DFT results

TiN(111) with a mixed O/OH termination (O:OH = 2:1) filling all sites of the next N layer, surface O atom (bonded to 3 Ti, and to Si of the adsorbate; 0.1 Å above the adsorbate-free surface's top heavy atom) beside the adsorbed product of the step O-H* + SiMe3(NMe2) → O-SiMe3* + HNMe2, surface coverage 1.08 nm⁻² | PBEsol ΔSCF on r²SCAN+rVV10 geometries (remark: its lab check passed, but had no case like this; an idealized termination; the product may have lower forms) | core-level O 1s binding energy (from the Fermi level, calibrated to one measured line): 531.62 eV
hydroxylated monoclinic HfO2(-111), with 2.3 terminal OH and 2.3 bridging OH per nm², surface O atom (bonded to Hf, and to Hf of the adsorbate; accepting an H bond from O; 0.1 Å above the adsorbate-free surface's top heavy atom) beside the adsorbed product of the step O-H* + Hf(MeCp)2Me(OMe) → O-Hf(MeCp)2Me* + MeOH, coverage 0.76 per nm² | HSE06 ΔSCF on r²SCAN+rVV10 geometries (remark: its lab check passed, but had no case like this; the product may have lower forms) | core-level O 1s binding energy (from the vacuum level of the adsorbate-free surface, calibrated to one measured line): 534.47 eV | core-level O 1s binding-energy shift (relative to the substrate's own line): -0.73 eV